Formula; System; Functional; Remark; Activation barrier (from the adsorbed state) [eV]; Transition-state energy (relative to the separated reactants) [eV]
a-SiO2 slab with 4.1 surface OH per nm²; reaction O-H* + AlEt3 → O-AlEt2* + C2H6 (AlEt3 = triethylaluminium), simulation cell cross-section 1.45 nm²; r2SCAN+rVV10; "this method missed its lab check on barriers; one patch of a glass that a learned potential made; the slab has a lower form"; 0.23; -1.02